Calculated properties

* (010)-oriented BiY2Ca7LiS4F16 surface (Cmmm): r²SCAN+rVV10 ionization energy 4.70 eV
* (100)-oriented VAg3Se4 surface (P-43m): r²SCAN+rVV10 ionization energy 4.37 eV